[r2SCAN] Pd-Cd-In compound Pd₂CdIn₅ in Amm2: volume per atom = 21 A^3/atom
[vdW-DF2] RuOCl2 in Immm, at 6 GPa: volume per atom = 18 A^3/atom
[r2SCAN] Os₉O₁₀ (osmium oxide) in P1̄: theoretical density = 14.26 g/cm^3, mean distance to the closest neighbouring atom = 1.986 Å, unit cell dimension a = 5.254 Å, b-axis lattice constant = 5.397 Å, length of lattice vector c = 8.329 Å, mean distance between the osmium site and the 6 closest atoms = 2.252 Å
[LDA] Fe-Co-Ni compound FeCo₂Ni in I4̄m2: C12 = 200.8 GPa, C13 = 205.1 GPa, C33 = 343.5 GPa, C44 = 175.4 GPa, maximum site-projected spin moment = 2.445 Bohr magnetons, magnetocrystalline anisotropy K per atom (K > 0 for an easy axis) = 0.038 meV/atom
[PET-OMAD-S+D3(BJ) (machine-learned potential)] OsO2F4 in P61, +1.5% biaxial strain in the (0001) plane: volume per atom = 15 A^3/atom
[r2SCAN] ordered Cd₀.₇₅Hg₀.₂₅Se in Pmm2: CBM effective mass = 0.06 m_0
[r2SCAN] Cu4Ag2PdIn3Sn2 in Pm, +1% uniaxial strain along [001]: DOS within ~0.4 eV of EF = 0.339 states/eV per atom, E_strained − E_unstrained = 0.118 meV/atom, uniaxial stress (+ tensile, − compressive) = 0.445 GPa
[rVV10] C18H12N4 in P-1, +1.5% biaxial strain in the (001) plane: E_strained − E_unstrained = 0.225 meV/atom, average in-plane stress (σxx + σyy)/2 (tensile > 0) = 0.207 GPa
[LDA] SnTe2 in P63mc: volume per atom = 29 A^3/atom
[r2SCAN] TiV₂CrC₄ (titanium vanadium chromium carbide) in R3m, under biaxial strain of +0.75% in the (0001) plane: unit cell dimension a = 2.967 Å, length of lattice vector c = 28.79 Å, theoretical density = 5.669 g/cm^3, mean distance to the closest neighbouring atom = 2.079 Å, smallest first-neighbour distance of titanium = 2.132 Å, longest Ti–X distance (X = first-shell neighbor) = 2.139 Å
[SevenNet-0 (machine-learned potential)] BaPtBiO6 in P312: Hill shear modulus = 29.54 GPa, E_Hill = 79.01 GPa, C11 = 146.1 GPa, C12 = 84.14 GPa, C13 = 53.84 GPa, C33 = 90.19 GPa
[PET-OMAD-S (machine-learned potential)] Ca-Au-Al compound CaAu₂Al in P6₃/mmc (remark: without LO-TO splitting): top zone-centre optical mode = 251 1/cm